Calculated properties

* SiO2 on (1-100)-oriented GaN, mean line of the regular Ga atoms inside the GaN in a stack: PBEsol on HSE06 geometries (remark: one small model of the interface) standard deviation over atoms of the initial-state Ga 2p shift 0.05 eV
* Si3N4 on (1-100)-oriented GaN, mean line of the regular Ga atoms inside the GaN in a stack: PBEsol on HSE06 geometries (remark: one small model of the interface) standard deviation over atoms of the initial-state Ga 2p shift 0.07 eV
* pseudomorphic In0.5Al0.5As/In0.5Ga0.5As(001), mean line of the regular Ga atoms inside the In0.5Ga0.5As in a stack: PBEsol on HSE06 geometries (remark: one small model of the interface; the alloy is an ordered stand-in) standard deviation over atoms of the initial-state Ga 2p shift 0.00 eV